{"formula": "A15 V3Si", "case": "substitutional molybdenum on the silicon site, 1 in 8", "xc": "rMS-RPBEl", "substitutional energy [eV]": 1.52}
{"formula": "YZr5In6", "sg": "Immm", "case": "(001) surface, 20.0 Å film", "xc": "r2SCAN", "average nearest-neighbour interatomic distance [Å]": 3.109, "z_max − z_min of the slab's atomic positions [Å]": 18.24, "shortest nearest-neighbor distance [Å]": 3.033}
{"formula": "Ag2HgSnS3Se", "sg": "Cm", "case": "substitutional oxygen on the sulfur site (site 1 of 2), 1 in 12", "xc": "PBEsol", "computed ε(lowest unoccupied) − ε(highest occupied) [eV]": 0.000}
{"formula": "CoIr5Cu2Al6", "sg": "Pm", "xc": "PBEsol", "ρ [g/cm³]": 11.36, "average nearest-neighbour interatomic distance [Å]": 2.559, "a [Å]": 4.754, "lattice parameter b [Å]": 2.749, "c-axis length [Å]": 14.73, "conventional unit-cell parameter β [deg]": 96.27}
{"formula": "Ba3FeBi2O9", "sg": "P-3m1", "case": "neutral interstitial oxygen, 30-atom cell", "xc": "PBEsol", "density of states N(E) averaged over approximately EF ± 0.4 eV [states/eV per atom]": 0.218, "spin polarization P close to the Fermi level [%]": -47.98, "M_tot per cell [μB]": 6.03, "highest spin magnetic moment among all atomic sites [μB]": 2.472}
{"formula": "CaZnO2", "sg": "Pnma", "case": "substitutional lutetium on the calcium site, 1 in 8", "xc": "r2SCAN+rVV10", "substitutional energy [eV]": 0.14}
{"formula": "AuCu4", "sg": "I4/mmm", "xc": "PBEsol", "elastic constant C33 [GPa]": 167.2, "elastic constant C44 [GPa]": 84.83, "Poisson's ratio (Voigt–Reuss–Hill average)": 0.391, "polycrystalline longitudinal sound velocity [km s⁻¹]": 4.283, "vt (polycrystal) [km s⁻¹]": 1.816, "θD^el [K]": 262.9}
{"formula": "Ta3Mo4", "sg": "I4/mmm", "xc": "PBEsol", "ΔHf [eV/atom]": -0.19}
{"formula": "(110)-oriented Cd2ZnSSe2 surface", "sg": "Cmc2_1", "case": "18.6 Å film", "xc": "HISS", "computed min. direct gap [eV]": 2.097}
{"formula": "MnFe3Co10", "sg": "Pm", "xc": "HSE06", "computed bandgap energy [eV]": 0.00}
{"formula": "SnGeBi2Se5", "sg": "Cm", "xc": "HSE06", "shortest nearest-neighbor distance [Å]": 2.521}
{"formula": "Ti2Rh", "sg": "I4/mmm", "case": "substitutional antimony on the titanium site, 5.56% Sb", "xc": "r2SCAN", "density of states N(E) averaged over approximately EF ± 0.4 eV [states/eV per atom]": 0.596}
{"formula": "Au2Ga2Sb", "sg": "P63/mmc", "xc": "r2SCAN", "density of states N(E) averaged over approximately EF ± 0.4 eV [states/eV per atom]": 0.342}
{"formula": "Zr3TaSe8", "case": "substitutional phosphorus on the selenium site (site 4 of 4) in a sheet, 6.25% P", "xc": "LDA", "density of states N(E) averaged over approximately EF ± 0.4 eV [states/eV per atom]": 0.294}
{"formula": "OsO2Cl2", "sg": "I4/mmm", "case": "sheet, 3 layers", "xc": "HISS", "remark": "doubtful", "highest spin magnetic moment among all atomic sites [μB]": 0.534}
{"formula": "CaGa4O7", "sg": "C2/c", "case": "substitutional titanium on the gallium site (site 2 of 2), 1 in 8", "xc": "r2SCAN", "substitutional energy [eV]": -1.82}